Calculated properties

In experiments on Bi2Ti2O7 (Fd-3m), the band gap is 3.0 eV. At the r²SCANh level, bismuth pyrotitanate (space group Cc, #9) shows a calculated minimum direct energy gap of 3.67 eV, a calculated band gap including spin-orbit coupling of 3.49 eV, a density ρ of 7.33 g/cm^3 and an energy above the convex hull of competing phases of 20 meV atom⁻¹.
According to r2SCAN, IrGa3 (space group P42/mnm) has a total magnetic moment per atom of 0.00 μ_B/atom.
At the r²SCAN+U+rVV10 level, BaNiO₂ (space group Cmcm, #63) shows an E_f of -2.01 eV/atom.
At the r2SCAN level, wurtz-kesterite Ag₂ZnSiS₄(032) (remark: perhaps lowered by a distortion) shows a γ_surf of 0.36 J/m².
According to r2SCAN, Ba2Zn2BrF7 (space group P21/m) has an electronic dielectric permittivity εel (r2SCAN meta-GGA) of 2.68.
At the Boltzmann equation in PET-MAD, on a structure that the potential relaxed and DFT didn't level, Lu₃GeB₂AsO₁₂ (space group R3, #146) (temperature: 300) shows a Tr(κL)/3 at 300 K (BTE, ML interatomic potential) of 6.83 W/(m·K), a maximum directional lattice thermal conductivity κ_lat at T = 300 K (BTE with MLIP force constants) of 7.51 W/(m·K), a Boltzmann-transport lattice thermal conductivity κl along the poorest-conducting direction at 300 K from a machine-learned force field of 5.49 W/(m·K), a lattice thermal conductivity anisotropy ratio κ_max/κ_min at 300 K (BTE, machine-learned potential) of 1.37, a Tr(κL)/3 of the isotope-pure crystal at 300 K from the phonon Boltzmann equation with an ML interatomic potential of 6.87 W/(m·K) and a mean relative phonon linewidth at 300 K (BTE, machine-learning potential) of 1.24 %.
At the r2SCAN level, AgZnAl₄ (space group P6₃/mmc, #194) shows a V/N of 15.9 Å3/atom.
According to r²SCAN, with independent particles, A15 Ta₃Ge has an extinction coefficient k of the film at 193 nm of 2.48, a film n at 193 nm of 1.95 and a thickness for OD 3 at 193 nm of 42 nm.
At the r²SCAN+U level, CaMg₃₀TiO₃₂ (space group P4/mmm, #123) shows a total magnetic moment per atom of 0.03 μ_B/atom.
According to Boltzmann equation in the hybrid HSE06, LaWB₄ (space group Pbam, #55) has a fractional contribution of the wave-like channel to κph at T = 300 K (BTE, HSE06 force constants) of 1.81 % and an average fractional linewidth Γ/ω at T = 300 K from the HSE06 phonon BTE of 0.41 %.
At the r2SCAN level, SrWO₂N(010) (space group Pmma, #51) shows a γ_surf of 1.56 J/m².
At the linear response in r²SCAN level, YZr₂N₃ (space group I4/mmm, #139) (spin-orbit: if heavy) shows a λ of 0.83.